[Zr(H3SiO4)(OH)2(H2O)3]⁺(aq), octahedral, singlet, ligand bound by 1 O, protonated at O ×3; ligand, in any protonation state: silicate
functional: B3LYP-D4/C-PCM with 12 explicit outer waters
mean bond length from Zr to the ligand's O: 1.996 Å
mean bond length from Zr to hydroxide: 2.007 Å
mean bond length from Zr to water: 2.273 Å
number of hydrogen bonds donated to the outer waters: 9
number of hydrogen bonds accepted from the outer waters: 5